DFT results

We ran r2SCAN meta-GGA on LuNiCu4 [F-43m] and found that its energy width of the hyperbolic regime is 0.00 eV, its C* value in CIELAB colour space is 10, its L* value is 84, its CIELAB red–green component is -1, its CIE b* is 10 and its plasma energy (minimum over polarisation directions) is 4.59 eV.
When LiHo2In [Fm-3m] is calculated with PET-OMat, quasi-harmonic to first order (on a structure that the potential relaxed and DFT didn't), the average linear thermal expansion coefficient at room temperature (machine-learning potential) is 12.4 10⁻⁶/K, the mean linear thermal expansion coefficient from 300 to 1000 K predicted by a machine-learning potential is 12.8 10⁻⁶/K, the average Grüneisen parameter at room temperature from a machine-learning potential is 1.12, the a-axis CTE at room temperature (MLIP) is 12.4 10⁻⁶/K, the b-axis CTE at room temperature (ML potential) is 12.4 10⁻⁶/K and the coefficient of linear thermal expansion parallel to c at room temperature (machine learning force field) is 12.4 10⁻⁶/K.
When CoRh2Zn [Fm-3m] is calculated with r2SCAN meta-GGA, the ferromagnetic stabilization energy relative to the lowest competing magnetic order is 81 meV per magnetic atom.
We ran r2SCAN meta-GGA on Tl2SiS3 [P-1] and found that its electron density-of-states effective mass is 1.13 m₀, its effective electron mass mn* in the direction of lowest mass is 0.30 m₀, its heaviest principal electron mass is 1.80 m₀, its interband spacing to the next-higher band at the electron band edge is 1.15 eV, its density of states effective mass of holes mdh is 2.36 m₀ and its minimum eigenvalue of the hole effective-mass tensor is 0.67 m₀.
We ran r2SCAN meta-GGA on InSnO3 [P-31m] and found that its cell volume per atom is 17 Å^3/atom.
We ran HSE06 hybrid DFT on CsInTe2 [I-4m2] and found that its theoretical lowest direct bandgap is 1.57 eV.
When ordered SnSb0.5As0.5 [R-3m] is calculated with r²SCAN+rVV10, the magnetization M is 0.0 μB per atom.
We ran DFT (PBEsol) on LiMgRhZn [F-43m] and found that its magnetization M is 0.0 μB per atom.
We ran r²SCAN+rVV10 on Tc3SnAs6 [Cmce] (remark: without LO-TO splitting) and found that its highest Γ-point phonon frequency is 328 1/cm.
We ran r²SCAN+rVV10 on Li5BaAu [P4/mmm] and found that its magnetization M is 0.0 μB per atom.
We ran r2SCAN meta-GGA on beta-VO(PO4) [Pnma] and found that its ρ is 3.27 g/cm³, its signed distance to the hull of all other phases (positive above) is 15 meV/atom and its atomisation energy per atom is 5.60 eV atom⁻¹.
When Bi2Ga2Se5 [P-3m1] is calculated with r²SCAN+D4, the ρ is 6.41 g/cm³ and the signed distance to the hull of all other phases (positive above) is 67 meV/atom.